Simulation summary

compound & symmetry & case & theory & remark & effective phonon frequency ħΩ for charge state 0 in the 0/-1 configuration coordinate diagram [meV] & ΔE_rel at q = -1, initial geometry q = 0 [eV] & dimensionless Huang–Rhys coupling constant S for the defect relaxing in charge state -1 from its charge 0 geometry & effective phonon frequency ħΩ for charge state -1 in the 0/-1 configuration coordinate diagram [meV] & 0 K emission peak width (FWHM) for capture of a CBM electron by the 0 charge state [eV] \\
\hline
wurtzite GaN & P63mc & Al on Ga's site next to Zn on Ga's site, net spin 1 μB at charge 0 and 0 μB at charge -1 & HISS & such values missed their lab check & 26 & 0.99 & 24 & 37 & 0.47 \\